DFT results

Compound & Symmetry & Case & Method & Remark & Result \\
\hline
hydroxylated α-cristobalite SiO$_2$(101) (single silanols, 4.9 OH/nm²) & - & band of the bend of CH bonded to two C and Hf (mixed with the C-C stretch of CH bonded to two C and Hf; the 4th highest in wavenumber of 6 such; 4 modes per cell) at the reacting site after the step O-H* + HfCp2Me2 → O-Hf(C5H5)2Me* + CH4, 1.6 nm² supercell & r2SCAN+rVV10 & such values missed their lab check in r2SCAN+rVV10; the product may have lower forms & harmonic wavenumber (intensity-weighted mean) 1036 cm-1; harmonic wavenumber with D in place of H 787 cm-1 \\
HfZrO4 & Pc & La on Hf's site next to W on Hf's site, polar orthorhombic phase, Hf and Zr in alternate (001) planes, charge -1, spin 1, about C1 symmetry, nucleus: O with 1 W at 2.07 Å, 1 Hf at 2.14 Å and 1 Zr at 2.15 Å, 2.07 Å from the atom with the most spin & DD-PBE0 on HSE06 geometries & - & isotropic ¹⁷O hyperfine coupling a 1.74 MHz; axial ¹⁷O hyperfine coupling b (A∥ = a + 2b) 2.00 MHz; net spin on the atom (in its Voronoi cell) 0.065 electrons \\
step IrH(CO)$_4$* + O* → IrH(CO)$_3$* + CO$_2$* on Ir(111) with a preadsorbed O coverage of 7.4 nm⁻² & - & 1.61 nm² surface supercell & optB88-vdW//rev-vdW-DF2 & the same calculation in rev-vdW-DF2 missed its lab check on clean surfaces' barriers; an adsorbed state may be short-lived; the barrier may be too low, as DFT didn't follow the whole path; DFT didn't follow the whole path; an earlier saddle may be higher & activation barrier from the separately adsorbed reactants 0.65 eV \\
rutile TiO2 & P42/mnm & Ir on Ti's site, charge +3, spin 1, about D2h symmetry, nucleus: Ir with 6 O at 1.88 to 1.89 Å, part of the defect and with the most spin & HSE06 hybrid DFT & transition-metal guests' couplings missed their lab check; the ground state is unsure; much of the isotropic part may be the PAW potential's error; the PAW potential made test molecules' isotropic parts too large; the orbital term is left out, and may be large; the isotropic part lacks core polarization; in a test radical the isotropic part was over 25% off the all-electron value & principal ¹⁹³Ir hyperfine value (smallest in size) -57.0 MHz; principal ¹⁹³Ir hyperfine value (middle in size) -80.9 MHz; principal ¹⁹³Ir hyperfine value (largest in size) -84.7 MHz \\